{"formula": "Pb2Zn2SSe3", "sg": "R3m, #160", "case": "at the lattice parameters of Hg2Zn2SSe3", "xc": "DFT (r2SCAN)", "mean nearest-neighbour (NN) spacing [Å]": 2.524, "average distance from the Pb site to its 4 nearest neighbors [Å]": 2.770}
{"formula": "Cd2NH", "sg": "R-3m, #166", "case": "at the lattice parameters of Ca2NH", "xc": "DFT (r2SCAN)", "mean nearest-neighbour (NN) spacing [Å]": 2.451, "average distance from the Cd site to its 6 nearest neighbors [Å]": 2.527}
{"formula": "Ba2CaO3", "sg": "C2/c", "case": "+2.4% shear strain between [001] and [010]", "xc": "DFT (r2SCAN)", "mean nearest-neighbour (NN) spacing [Å]": 2.320, "shortest center-to-vertex distance in the O coordination polyhedron [Å]": 2.183, "first-shell O bond distance (max.) [Å]": 2.255}
{"formula": "BaSrAu2P2", "sg": "P-3m1, #164", "case": "at the lattice parameters of BaSrAg2P2", "xc": "DFT (r2SCAN)", "mean nearest-neighbour (NN) spacing [Å]": 2.830, "average distance from the Au site to its 3 nearest neighbors [Å]": 2.572}
{"formula": "ZrNiCu4", "sg": "F-43m, #216", "case": "at the lattice parameters of ZrAuCu4", "xc": "DFT (r2SCAN)", "mean nearest-neighbour (NN) spacing [Å]": 2.574, "average distance from the Ni site to its 16 nearest neighbors [Å]": 2.899}
{"formula": "C49 TiSi2", "case": "(100) plane strained biaxially by +2%, remaining dimensions unchanged", "xc": "DFT (r2SCAN)", "mean nearest-neighbour (NN) spacing [Å]": 2.516, "shortest center-to-vertex distance in the Ti coordination polyhedron [Å]": 2.616, "first-shell Ti bond distance (max.) [Å]": 2.834}
{"formula": "InGaPSb", "sg": "P222_1, #17", "case": "at the lattice parameters of InGaPAs", "xc": "DFT (r2SCAN)", "mean nearest-neighbour (NN) spacing [Å]": 2.428, "average distance from the Sb site to its 4 nearest neighbors [Å]": 2.601}
{"formula": "1T-SnS2", "case": "[1-100], [0001] shear strain component = +1.5%", "xc": "r2SCAN+D3(BJ)", "mean nearest-neighbour (NN) spacing [Å]": 2.568, "shortest center-to-vertex distance in the S coordination polyhedron [Å]": 2.568, "first-shell S bond distance (max.) [Å]": 2.571}